DFT results

crystal & space group & system & theory & result \\
\hline
Al3 Ba2 & P-1 & - & vdW-DF2 & average DOS within approximately ±0.4 eV of the Fermi level 0.626 states/eV per atom \\
Ti3Nb2C4 & C2/m & N substituting for C (next to 1 Nb and 5 Ti), 1 in 12 & GGA-PBEsol & average DOS within approximately ±0.4 eV of the Fermi level 0.358 states/eV per atom \\
BaCaSn & Pnma & (001) surface, 9.6 Å film & GGA-PBEsol & VBM depth below vacuum 2.43 eV \\
O9 Pb2 Sr1 Ti3 & Pm & substitutional tin on the titanium site (site 2 of 3), 1-in-6 replacement & HSE06 & computed largest spacing between adjacent energy levels near the Fermi level 3.503 eV; computed gap between the highest occupied and lowest unoccupied levels 3.503 eV \\